First-principles data

Calculations on the (100) surface of CaRhSi (P4/nmm) (8.2 Å film) with r²SCAN yield a density of states within about 0.2 eV of the Fermi energy of 0.434 states/eV per atom. Calculations on a (001) thin film of AuIn (about 13 Å thick, with Sn for the outermost In) with PBEsol (remark: doubtful) yield a density of states within about 0.2 eV of the Fermi energy of 0.414 states/eV per atom. Calculations on the (001) surface plane of NbAu₂ (Cmcm, #63) (9.6 Å film) with r2SCAN+SOC (remark: doubtful: the cells may differ in a second way, such as a distortion that only some of them made, so their differences needn't come from the stated change) yield a density of states within about 0.2 eV of the Fermi energy of 0.471 states/eV per atom. With optB88-vdW, we obtain for the (112̄0) surface plane of TiVN (P3m1, #156) (4.3 Å film) a density of states within about 0.2 eV of the Fermi energy of 0.846 states/eV per atom. Calculations on the (101) surface plane of Hf₄InSn (P4/mcc, #124) (4.3 Å film) with HSE06 yield a density of states within about 0.2 eV of the Fermi energy of 0.907 states/eV per atom. With HSE06, we obtain for the (100) surface plane of Hf₂Ti₃Ge₄ (P2₁/c, #14) (12.9 Å film) a density of states within about 0.2 eV of the Fermi energy of 0.499 states/eV per atom. Calculations on the (101) surface plane of Ti₅AlSb₂ (I4/mcm, #140) (6.9 Å film) with BEEF-vdW yield a density of states within about 0.2 eV of the Fermi energy of 1.355 states/eV per atom. Calculations on the (010) surface plane of Sc₅ZrN₆ (C2/m, #12) (4.8 Å film) with PBEsol yield a density of states within about 0.2 eV of the Fermi energy of 0.257 states/eV per atom.